Calculated properties

GaOSc3 (Cmcm, No. 63) was studied in SevenNet-l3i5 (machine-learned potential), where its compression modulus equals 91 GPa.
Within PBEsol, BCuSSe (Cc, No. 9) is found to have a compression modulus of 114 GPa.
Within HSE06, Y6Pd4MgGa (I4/mmm) is found to have a compression modulus of 71 GPa.
Gd2CuPtAl8Ge4 (C2/m) was studied in MACE-MPA-0 (machine-learned potential), where its compression modulus equals 80 GPa.
Ti4NiPt3Ge4 (P-43m) was studied in HSE06, where its compression modulus equals 171 GPa.
BaSrNiO4 (Cmcm) was studied in PET-OMat-S (machine-learned potential), where its compression modulus equals 88 GPa.
Within MACE-MPA-0 (machine-learned potential), HgMg2Se3 (Cc, No. 9) is found to have a compression modulus of 43 GPa.
As3Cl3SSe2 (R3, No. 146) was studied in LDA, where its compression modulus equals 35 GPa.
CCoCr2 (Pnma, No. 62) was studied in MACE-MPA-0 (machine-learned potential), where its compression modulus equals 243 GPa.
ordered AgSbSe2.5S0.5 (Cm, No. 8) was studied in PET-OMat-S (machine-learned potential), where its compression modulus equals 29 GPa.
FeMn2Ni2Pt (P4mm, No. 99) was studied in PBEsol, where its compression modulus equals 188 GPa.
Within HSE06, Fr3Ag3Sb2 (R-3m) is found to have a compression modulus of 15 GPa.
Within MACE-MPA-0 (machine-learned potential), Cs4PtO4 (C2/m) is found to have a compression modulus of 19 GPa.
Within r²SCAN, Al4GaZn3 (R-3m, No. 166) is found to have a compression modulus of 85 GPa.
Within PET-OMat-S (machine-learned potential), Au2Pt3 (R-3m, No. 166) is found to have a compression modulus of 193 GPa.
CaHgO2 (C2/m, No. 12) was studied in HSE06, where its compression modulus equals 73 GPa.
MnRhCoSi (F-43m) was studied in PBEsol, where its compression modulus equals 237 GPa.
Within Stillinger-Weber (force field), ordered Zn0.5Hg0.5Se (Cm, No. 8) is found to have a compression modulus of 59 GPa.
CsCl-type AlPt was studied in PBEsol, where its compression modulus equals 202 GPa.
Within EAM (force field), PdPt5CoAl2 (Fmm2) is found to have a compression modulus of 231 GPa.
HfTiV10 (C2/m) was studied in PET-OMAD-S (machine-learned potential), where its compression modulus equals 149 GPa.
ordered In0.125Ga0.375Al0.5Sb (C2, No. 5) was studied in PET-OMAD-S (machine-learned potential), where its compression modulus equals 49 GPa.
Within PET-OMat-S+D3(BJ) (machine-learned potential), Hf2PtS2Se4 (Cm, No. 8) is found to have a compression modulus of 40 GPa.
Within SevenNet-l3i5+D3(BJ) (machine-learned potential), CsLiTeBr5Cl (P1) is found to have a compression modulus of 12 GPa.